compound, space group, functional, remark, result
ZrSi2, Cmcm, PBEsol on rescaled r2SCAN geometries, not checked against measurements, "area-normalised bulk conductance in the ballistic limit ([100] direction, 300 K) 0.340 ×10¹⁵ S/m²"
TaN, Fm-3m, PBEsol on rescaled r2SCAN geometries, not checked against measurements, "area-normalised bulk conductance in the ballistic limit ([10-1] direction, 300 K) 1.67 ×10¹⁵ S/m²"
Pt2Si, I4/mmm, RPBE on rescaled r2SCAN geometries, not checked against measurements, "area-normalised bulk conductance in the ballistic limit ([110] direction, 300 K) 0.533 ×10¹⁵ S/m²"
Re, P63/mmc, PBEsol + non-self-consistent spin-orbit coupling on rescaled r2SCAN geometries, not checked against measurements, "area-normalised bulk conductance in the ballistic limit ([11-2-3] direction, 300 K) 0.987 ×10¹⁵ S/m²"